{"formula": "La3Sc2Al3O12", "sg": "Ia-3d", "xc": "r2SCAN", "magnetization M [μB/atom]": 0.00}
{"formula": "Y2O2Te", "sg": "I4/mmm", "xc": "r2SCANh", "ΔEf [eV per atom]": -3.29}
{"formula": "sulvanite-type Cu3TaS4 (310) surface", "sg": "P-43m", "xc": "r2SCAN", "remark": "may be polar", "surface energy γ [J/m2]": 0.69}
{"formula": "Hf3CN (111) surface", "sg": "C2/m", "xc": "r2SCAN", "workfunction [eV]": 3.25}
{"formula": "CrB3", "sg": "R-3m", "case": "spin-orbit: if heavy", "xc": "r2SCAN", "r2SCAN square-wire resistivity ρ (w = 8 nm, T = 300 K, any SOC correction included) [uOhm cm]": 14.3}
{"formula": "SrLaO2", "sg": "I41/amd", "xc": "r2SCAN", "smallest principal plasma frequency ħω_p [eV]": 4.48, "second-largest principal plasma energy ħω_p as a fraction of the largest": 1, "flat-surface solar absorptance [%]": 36, "luminous transmittance in daylight (10 nm film) [%]": 89, "localized surface plasmon resonance quality factor −ε1/ε2 at 633 nm": 2.88, "spectral reflectance at 633 nm [%]": 74}
{"formula": "Pt3Ag2CdH2", "sg": "P4/mmm", "xc": "PBEsol", "magnetization M [μB/atom]": 0.00}
{"formula": "Cs2Na3InO4", "sg": "P21/c", "xc": "the Bethe-Salpeter equation (on r2SCAN's bands, from G0W0's gap)", "computed first bright exciton energy (based on the G0W0 gap) [eV]": 3.92}
{"formula": "HgTaO3", "sg": "P41212", "xc": "PBEsol", "mean atomic volume [Å^3/atom]": 14.9}
{"formula": "Cr2TeO6", "sg": "P42/mnm", "xc": "r2SCAN+U", "ΔEf [eV per atom]": -1.91}
{"formula": "LiIn2Al3S8", "sg": "Imm2", "xc": "r2SCAN+rVV10", "mean atomic volume [Å^3/atom]": 19.6}
{"formula": "CaNiCo2O6", "sg": "P63/m", "xc": "HSE06", "highest principal lattice thermal conductivity at 300 K from the Peierls–Boltzmann equation with the HSE06 hybrid functional [W/m-K]": 56.72}